Simulation summary

r2SCAN ΔSCF on r2SCAN+rVV10 geometries gives a surface O atom (bonded to 2 Hf, and to Al of the adsorbate; 0.1 Å above the adsorbate-free surface's top heavy atom; O-Hf 2.03 to 2.19 Å, O-adsorbate Al 1.83 Å) beside reacted AlEt3 (split into C4H10Al (on Hf and O) and C2H5 (on Hf)) on bare, unpassivated (001) surface of the monoclinic polymorph of HfO2 (coverage = 0.95/nm2) (remark: its lab check passed, but had no case like this; the surface is metastable, as it has a lower form; other products may be lower) an O 1s binding energy (referenced to the vacuum level of the adsorbate-free surface, calibrated to one measured line) of 535.96 eV, an O 1s core-level shift with respect to the substrate line of -0.09 eV, an O 1s initial-state shift vs. the substrate line of -0.32 eV and a core-hole screening contribution to the O 1s BE shift relative to the substrate signal of 0.23 eV.
HSE06 ΔSCF on r2SCAN+rVV10 geometries predicts that an O atom (bonded to H and C, and to Al of the surface; donating an H bond to F) of intact adsorbed acetic acid on AlN(0001) with 3/4 ML of F (1 ML = one per top-layer Al atom) (coverage = 1.00/nm2) (remark: its lab check passed, but had no case like this; the slab has an unscreened polarization field; the slab's own field lowers the top's lines by roughly 0.55 eV against the substrate's; a bond of the surface opens) has an O 1s binding energy (referenced to the vacuum level of the adsorbate-free surface, calibrated to one measured line) of 541.40 eV.
PBEsol ΔSCF on r2SCAN+rVV10 geometries gives a surface O atom (bonded to 3 La, and to Ti of the adsorbate; 1.0 Å below the adsorbate-free surface's top heavy atom) beside the adsorbed product of the step O-H* + TiCl4 → O-TiCl3* + HCl on hydroxylated hexagonal La2O3(0001), with 10.0 OH per nm² (coverage 0.83 per nm²) (remark: its lab check passed, but had no case like this; one of several forms of this termination; the surface is metastable, as it has a lower form; the product may have lower forms; a little less sure, as it converged slowly) an O 1s binding energy (referenced to the vacuum level of the adsorbate-free surface, calibrated to one measured line) of 533.66 eV.
HSE06 ΔSCF on r2SCAN+rVV10 geometries predicts that a surface O atom (bonded to H and Zr, and to Hf of the adsorbate; 0.1 Å below the adsorbate-free surface's top heavy atom; one of 2 alike) beside the adsorbed product of the step O-H* + Hf(NEtMe)4 → O-Hf(NEtMe)3* + HNEtMe on hydroxylated monoclinic ZrO2(-111), with 2.3 terminal OH, 2.3 bridging OH and 2.3 H2O per nm² (coverage 0.75 per nm²) (remark: its lab check passed, but had no case like this; the product may have lower forms) has an O 1s binding energy (referenced to the vacuum level of the adsorbate-free surface, calibrated to one measured line) of 536.11 eV and an O 1s core-level shift with respect to the substrate line of 1.61 eV.